DFT results

crystal	symmetry	case	functional	remark	result
amorphous mixed oxide of indium, gallium and zinc in the atomic proportions 1:1:4	-	Zn atom (bonded to 5 O; to 4 O without the defect; 2.35 Å from the defect) at interstitial H (charge +1; as a hydroxyl; nearest metals Zn at 2.3 Å, Ga at 2.4 Å, Ga at 2.7 Å, Zn at 2.8 Å and Zn at 3.2 Å)	r²SCAN	not checked against measurements; a learned potential made the glass; includes a lasting rearrangement of the glass; without the cell's charged background, about 0.2 eV higher per unit of positive charge; with the core hole its sign may differ	Zn 1s BE shift (initial state only) vs. mean Zn BE of the defect-free film -0.11 eV; Zn 1s binding energy shift in the initial-state approximation, relative to the same atom without the defect -0.05 eV
Si-I	-	Ruᵢ, -1 charge state, electron spin 1/2, approximately tetragonal (D2d) center	r2SCAN on HSE06 geometries	-	total net spin on ruthenium atoms 0.58 electrons; total net spin on silicon atoms 0.42 electrons
gaseous FeF2(CO)	-	name: carbonyldifluoroiron	binary-encounter-Bethe (BEB) theory on Hartree-Fock orbitals with an ωB97M-V threshold	not checked against measurements; Hartree-Fock's electronic state may differ from DFT's	total ionisation cross section σ_ion for 12 eV electrons 0.0313 Å²; total ionisation cross section σ_ion for 15 eV electrons 0.103 Å²; total ionisation cross section σ_ion for 20 eV electrons 0.946 Å²; total ionisation cross section σ_ion for 30 eV electrons 3.12 Å²; total ionisation cross section σ_ion for 50 eV electrons 5.54 Å²; total ionisation cross section σ_ion for 70 eV electrons 6.60 Å²
gaseous Ru(CO)3(CNMe)⁺	-	doublet, cation of: tricarbonyl(methyl isocyanide)ruthenium	ωB97X-D3(BJ)	-	distance from the Ru centre to the nearest ligand C atom 1.971 Å; center-to-ligand d_max(Ru–C) 2.055 Å; smallest ∠(C–Ru–C) 89 degrees; widest angle at ruthenium between two Ru–C bonds 180 degrees
gas-phase reaction Cu(hfac)2(thf) → Cu(hfac)2 + THF	-	hfac: hexafluoroacetylacetonato, thf: tetrahydrofuran	a collision-limit estimate on PBE0-D3(BJ)	not checked against measurements; at the collision or kT/h limit	upper bound on log10(k∞/s⁻¹) at 300 °C 13.1
gaseous Mo(CO)4(NMe3)	-	name: tetracarbonyl(trimethylamine)molybdenum	B2GP-PLYP-D3(BJ)//ωB97X-D3(BJ)	not checked against measurements	ionisation energy (vertical) 7.63 eV; adiabatic ionization energy (rearranged cation) 7.34 eV; electron affinity (vertical) 0.82 eV; EA_ad 1.08 eV; anion vertical detachment energy 1.39 eV
monoclinic P21/c Hf₀.₅Zr₀.₅O₂ doped with 6.25% Sn on the cation sites	-	in-plane lattice fixed to the polar phase's (001) plane at -2% biaxial strain, most stable orientation of this phase, one Hf₁₅Zr₁₅Sn₂O₆₄ special quasirandom structure	PBEsol	not checked against measurements	mean static dielectric constant at fixed strain 18.4; zero-frequency out-of-plane permittivity, strain-clamped, with the long axis along the film normal and an in-plane twofold axis 15.7; average ion-clamped dielectric constant ε∞ 5.15; smallest principal static relative permittivity, strain-clamped 15.4; intermediate principal value of the clamped static dielectric tensor 19.4; highest principal component of the static clamped-strain permittivity 20.5
Si dangling bond (backed by three O) near the interface of nitrided SiO2 on Si0.75Ge0.25(110) strained to Si	-	6.1 Å into the a-SiO₂ from interface 1	TASK	one site in one model; shallow levels aren't counted	sole stable charge state within the Si₀.₇₅Ge₀.₂₅ band gap 0.00 e
NiAl(110) / SiO₂(0001) α-quartz (O-terminated) coincidence interface containing interstitial C	-	1 solute per 1.74 nm², 15:8 surface unit cell match, twist angle 30°, SiO₂ strain 2.9% and 0.8%	r²SCAN	not checked against measurements; an idealized interface, with no sites tried inside the SiO2; the partner has distorted	interstitial segregation energy from bulk NiAl at the lowest-energy segregation site (negative if exothermic) -2.41 eV
β-Si₃N₄ (0001) with surface densities of 6.0 nm⁻² for NH₂ and 6.0 nm⁻² for NH	-	I atom (bonded to Si) of intact adsorbed SiH2I2, at a coverage of 0.67/nm²	r2SCAN on r2SCAN+rVV10 geometries	-	ground-state partial charge on I from Bader analysis -0.60 e; Bader charge of I with the core hole (hole charge included) 0.10 e; adsorbate's uptake of Bader electrons in response to core ionisation (overstates the charge transfer) 0.12
bare Mo(110) surface	-	reaction MoCp2H2 → MoH(C5H5)2* + H* (MoCp2H2 = bis(cyclopentadienyl)dihydridomolybdenum) at a full inhibitor layer of acetylacetone (enol) (bound by Hacac → C5H7O2* + ½ H2; 3.3 per nm²), 1.54 nm² slab cell, gas phase at 10 Pa	transition-state theory on r2SCAN+rVV10	not checked against measurements; a structure isn't fully relaxed; from a constrained structure, not a true saddle; the top may be a constrained point on the way into the layer; with estimated vibrations	log10 A (s⁻¹), reaction from the adsorbed state, 250 °C 11.9; log k (base 10, k in s⁻¹) for the surface reaction from the adsorbed state at 250 °C -44.3
Cu₂O(100) with 5.6×10¹⁴ cm⁻² bridging OH (copper native oxide model)	-	reaction C3H9Si* + H2O → C3H10OSi + H* at a full inhibitor layer of (dimethylamino)trimethylsilane (bound by SiMe3(NMe2) + H* → SiC3H9* + C2H7N; 2.8 per nm²), 1.43 nm² slab cell, gas phase at 10 Pa	transition-state theory on HSE06-D3(BJ)//r2SCAN+rVV10	r2SCAN+rVV10 missed its lab check on layers' densities and losses; with estimated vibrations	log10(r_net / s⁻¹) per site at 150 °C, competing reactions neglected -12.8; log10(r_net / s⁻¹) per site at 250 °C, competing reactions neglected -9.8; log10(r_net / s⁻¹) per site at 350 °C, competing reactions neglected -7.7; log10(r_net / s⁻¹) per site at 450 °C, competing reactions neglected -6.1
gas-phase EI fragmentation SeOF₂ + e⁻ → [SeOF]⁺ + F + 2e⁻	-	-	B2GP-PLYP-D3(BJ)//ωB97X-D3(BJ)	not checked against measurements	thermochemical threshold at 0 K 13.44 eV
hydrogenated amorphous silicon carbide (a-SiC:H, 42 at.% H, Si₄₀C₄₄H₆₀ cell)	-	one Ar atom, at the transition state in the bottleneck of one simulation cell, centered 1.6 Å from the nearest atom of the unperturbed glass, shortest contact Ar···H 2.02 Å	r2SCAN+rVV10	the glass is a bond-switching model	highest harmonic frequency of the guest (host atoms fixed) 260 cm^-1; 2nd highest harmonic frequency of the guest (host atoms fixed) 150 cm^-1
wurtzite AlN with Sc on 8.33% of the cation sites	-	(0001) film at +2% biaxial strain, one quasi-random Al44Sc4N48 cell, lowest unconstrained path found for polarization reversal in 48 formula units	r²SCAN	not checked against measurements	switching barrier Eb 72.8 meV per formula unit
Si dangling-bond defect backed by Ge, O and Si, one each, near the interface of HfO₂/SiO₂ on Si₀.₇₅Ge₀.₂₅(001) strained to Si	-	0.6 Å into the Si0.75Ge0.25 from interface 1, the upper (001) face of Si0.75Ge0.25 against SiO2, total charge 0, reaction: Si-H + HF → Si-F + H2	RPBE + transition-state theory with a kT/h prefactor	one path at one site in one model; not checked against measurements	decadic logarithm of the forward rate constant in 1/s, corrected for zero-point energy, at 125 °C 6.9; decadic logarithm of the forward rate constant in 1/s, corrected for zero-point energy, at 400 °C 9.6; log10 kr (s⁻¹, ZPE-corrected, T = 125 °C) -17.1; log10 kr (s⁻¹, ZPE-corrected, T = 400 °C) -4.6
low-density amorphous InGaZnO₄ (5.53 g/cm³)	-	In atom (neighbours O at 2.14, 2.14, 2.17, 2.25, 2.28 and 2.47 Å; nearest metal Zn at 3.02 Å; 5.07 Å from the defect) at an O vacancy (charge +1; the missing O was bonded to 1 In and 2 Ga; nearest metals Ga at 1.7 Å, In at 2.2 Å, Ga at 2.5 Å, Zn at 3.0 Å and Ga at 3.5 Å)	r²SCAN	a learned potential made the glass; it may ionize in a larger cell; this form is never the stable one in HSE06	integrated s spin density within the atom's PAW sphere 0.002 electrons; p component of the local spin magnetization in the PAW sphere 0.001 electrons; d component of the site-projected spin magnetisation (PAW sphere) 0.000 electrons
the gas-phase reaction AlHF2 → AlHF + F	-	-	optB88-vdW//PBE0-D3(BJ)	not checked against measurements	heat of reaction, ΔH, at 298 K 657.0 kJ/mol
(100) surface of Si₀.₅Ge₀.₅ with each dimer capped by OH at silicon and H at germanium, the groups alternating sides along the row	-	C atom (in C2H4O2; bonded to 2 O and C, and to Ge of the surface) of reacted acetic acid (inserted into a surface Ge-Si bond), at a coverage of 0.82/nm²	HSE06 ΔSCF on r2SCAN+rVV10 geometries	one random arrangement of the alloy; other products may be lower	C 1s BE (vs. E_vac of the adsorbate-free surface, one-point calibration to experiment) 291.88 eV
surface reaction NH₃(ads) + F(ads) → NH₂(ads) + HF(ads) on N/Ti-terminated TiN(100)	-	-	RPBE//rev-vdW-DF2	freeing the products takes more than this barrier; a lower minimum lies just before the saddle; a reactant or product has no intact minimum	activation barrier from reactants adsorbed at infinite separation 1.77 eV
gas-phase reaction HfCl3(OEt) → HfHCl3 + MeCHO	-	-	r2SCAN-D4//PBE0-D3(BJ)	not checked against measurements	ΔrH(298 K) 271.4 kJ/mol
rutile (TiO₂)	-	P_Ti	DD-RSH-CAM	this method missed its lab check on levels	full width at half maximum of the emission band at 300 K for hole capture at charge 0 0.70 eV
Cl substituting for Ni at the Σ3 (112)[1-10] symmetric tilt grain boundary in CsCl-type NiAl	-	one solute atom per 0.80 nm²	RPBE	not checked against measurements	min E_seg vs. substitutional solute in bulk NiAl (E_seg < 0: segregation favored) -0.53 eV
cubic CdTe	F-43m	under uniaxial tension along [111], all other stress components relaxed	r²SCAN	-	transverse strain along [1-10] at 15% tensile strain -2.8 %; transverse strain along [1-10] at 15.7% tensile strain -2.8 %; transverse strain along [1-10] at 16.2% tensile strain -2.8 %; transverse strain along [1-10] at 16.9% tensile strain -2.7 %; transverse strain along [1-10] at 17.5% tensile strain -2.6 %
ligand redistribution Ga(CH₃)₃(g) + SiH(CH₃)₃(g) → GaH(CH₃)₂(g) + Si(CH₃)₄(g)	-	-	r2SCAN-D4//ωB97X-D3(BJ)	not checked against measurements	activation enthalpy at 298 K relative to the separated reactants on the singlet surface 101.7 kJ/mol
Cr at the (10-12)[1-210] symmetric tilt grain boundary of hcp Ru	-	one solute per 0.69 nm² of boundary area	PBEsol	only its sign in r2SCAN was checked against measurements	Rice-Wang change in work of separation per solute atom, solute at its most stable site on either fracture surface (negative if embrittling) 0.77 eV
CH₃CCH₂* → CH₂CCH₂* + H* on the Mo/N-terminated β-Mo₂N(001) surface	-	-	rev-vdW-DF2	this method missed its lab check	Ea from the adsorbed reactant 0.25 eV
gaseous Si(NH2)(OMe)	-	name: amido(methoxo)silicon	B2GP-PLYP-D3(BJ)//ωB97X-D3(BJ)	not checked against measurements	ionisation energy (vertical) 8.81 eV; IP_ad 8.23 eV
the gas-phase protolysis Al(CH3)3 + HN(CH3)2 → Al(N(CH3)2)(CH3)2 + CH4	-	-	PBE0-D3(BJ)//ωB97X-D3(BJ)	-	reaction enthalpy ΔHr (298 K) -97.2 kJ/mol
NiSi₂	-	close-packed ledge of type A, with a fourfold microfacet, on (111)-oriented surfaces, fluorite phase, 8-coordinate Si atom (bond cutoff 2.80 Å) on the unreconstructed (112) vicinal surface, stoichiometric steps one trilayer high, 8.8 Å wide terraces capped by a full Si–Ni–Si trilayer, edge termination favoured by PBEsol at midpoint chemical potentials, with minimum coordination 5 at Si	PBEsol	-	outward relaxation perpendicular to the vicinal surface relative to the bulk-terminated position 0.17 Å; mean bond-length relaxation (d − d_bulk)/d_bulk 1.5 %
surface step Ta(CH₃O)₂* + H* ⟶ Ta(CH₃O)* + CH₃OH* on TaSi₂(10-12) terminated by Si	-	-	rev-vdW-DF2	a lower path, on which other bonds change too, may exist	r(Ta···O) of the scissile bond in the transition structure 3.04 Å; O-H separation at the saddle point for the nascent bond 1.38 Å; magnitude of the TS imaginary frequency with the slab atoms held fixed 1000 cm^-1; Q_ads^TS (Bader, net) 0.12 e; ZPVE correction to the forward barrier height -0.08 eV
gas-phase DEA reaction MoOF₂ + e⁻ → MoF₂ + O⁻	-	-	B2GP-PLYP-D3(BJ)//ωB97X-D3(BJ)	not checked against measurements	thermochemical threshold at 0 K 5.56 eV